DFT results

[DFT-r2SCAN] Nb-Pt-Ag compound NbPt6Ag (space group P4/mmm): perceptual lightness L* = 86, colour parameter a* = 0.00, b* (CIELAB color) = 0.00, chroma in the CIE L*a*b* colour space = 1
[DFT-r2SCAN] rhodium selenide (Rh2Se3) (space group P-31c): perceptual lightness L* = 74, colour parameter a* = 0.00, b* (CIELAB color) = 2, chroma in the CIE L*a*b* colour space = 2
[DFT-r2SCAN] dysprosium nickel silicide (DyNi2Si2) (space group I4/mmm): perceptual lightness L* = 70, colour parameter a* = 9, b* (CIELAB color) = 3, chroma in the CIE L*a*b* colour space = 9
[DFT-r2SCAN] Ba2CuAu6Ga (space group R-3m): perceptual lightness L* = 79, colour parameter a* = -6, b* (CIELAB color) = 7, chroma in the CIE L*a*b* colour space = 9
[DFT-r2SCAN] strontium ruthenium rhodium arsenide (SrRuRhAs2) (space group I-4m2): perceptual lightness L* = 72, colour parameter a* = 1, b* (CIELAB color) = 4, chroma in the CIE L*a*b* colour space = 4
[r²SCAN+rVV10] Sr-Rh-Ir compound Sr6RhIr (space group C2/m): perceptual lightness L* = 76, colour parameter a* = -1, b* (CIELAB color) = 9, chroma in the CIE L*a*b* colour space = 9
[DFT-r2SCAN] Ag-Ga-Al compound Ag2Ga4Al3 (space group P-1): perceptual lightness L* = 92, colour parameter a* = 0.00, b* (CIELAB color) = -2, chroma in the CIE L*a*b* colour space = 2
[DFT-r2SCAN] lanthanum magnesium palladium silicide (La3Mg2Pd2Si4) (space group Immm): perceptual lightness L* = 76, colour parameter a* = 0.00, b* (CIELAB color) = 0.00, chroma in the CIE L*a*b* colour space = 0.00
[DFT-r2SCAN] zirconium zinc gallium nitride (Zr4ZnGaN2) (space group P-6m2): perceptual lightness L* = 77, colour parameter a* = -1, b* (CIELAB color) = -1, chroma in the CIE L*a*b* colour space = 1
[DFT-r2SCAN] Cu-Au-Zn compound CuAuZn3 (space group P21/m): perceptual lightness L* = 85, colour parameter a* = 0.00, b* (CIELAB color) = -1, chroma in the CIE L*a*b* colour space = 1
[DFT-r2SCAN] Ta-Rh-Cu compound Ta3Rh4Cu (space group Pmma): perceptual lightness L* = 81, colour parameter a* = 0.00, b* (CIELAB color) = 3, chroma in the CIE L*a*b* colour space = 3
[DFT-r2SCAN] Mg-Hf-Pt-Zn compound MgHfPt4Zn2 (space group P4/mmm): perceptual lightness L* = 78, colour parameter a* = 1, b* (CIELAB color) = 4, chroma in the CIE L*a*b* colour space = 4
[DFT-r2SCAN] palladium vanadium sulfide (PdVS2) (space group R-3m): perceptual lightness L* = 74, colour parameter a* = -1, b* (CIELAB color) = 8, chroma in the CIE L*a*b* colour space = 8
[DFT-r2SCAN] Ni-Rh-Cu compound Ni4RhCu4 (space group I4/mmm): perceptual lightness L* = 84, colour parameter a* = 2, b* (CIELAB color) = 5, chroma in the CIE L*a*b* colour space = 5
[DFT-r2SCAN] CaAg2GaAl (space group Imm2): perceptual lightness L* = 85, colour parameter a* = -5, b* (CIELAB color) = 6, chroma in the CIE L*a*b* colour space = 8
[DFT-r2SCAN] 413 MAX phase Ti4AlN3: perceptual lightness L* = 84, colour parameter a* = -1, b* (CIELAB color) = 10, chroma in the CIE L*a*b* colour space = 10
[r²SCAN+rVV10] platinum selenide (PtSe) (space group R-3m): perceptual lightness L* = 80, colour parameter a* = -4, b* (CIELAB color) = -5, chroma in the CIE L*a*b* colour space = 6
[DFT-r2SCAN] PdPtAl3 (space group P3m1): perceptual lightness L* = 76, colour parameter a* = -7, b* (CIELAB color) = 9, chroma in the CIE L*a*b* colour space = 12
[r²SCAN+rVV10] Ba-Pd-Ga-Al compound Ba2Pd2GaAl (space group Ibam): perceptual lightness L* = 83, colour parameter a* = 1, b* (CIELAB color) = 3, chroma in the CIE L*a*b* colour space = 3
[DFT-r2SCAN] Nb-Rh-Pt compound NbRh4Pt4 (space group I4/mmm): perceptual lightness L* = 86, colour parameter a* = -1, b* (CIELAB color) = -1, chroma in the CIE L*a*b* colour space = 1
[DFT-r2SCAN] Mg4Rh3Zn (space group I4/mmm): perceptual lightness L* = 83, colour parameter a* = 1, b* (CIELAB color) = 11, chroma in the CIE L*a*b* colour space = 11
[DFT-r2SCAN] La-Au-Al compound LaAuAl6 (space group P4/mmm): perceptual lightness L* = 79, colour parameter a* = 0.00, b* (CIELAB color) = -2, chroma in the CIE L*a*b* colour space = 2
[DFT-r2SCAN] Y-Rh-Cu compound Y5Rh4Cu (space group P4/mmm): perceptual lightness L* = 73, colour parameter a* = 10, b* (CIELAB color) = 12, chroma in the CIE L*a*b* colour space = 15
[DFT-r2SCAN] NiGe2P3 (space group Imm2): perceptual lightness L* = 71, colour parameter a* = -2, b* (CIELAB color) = -4, chroma in the CIE L*a*b* colour space = 4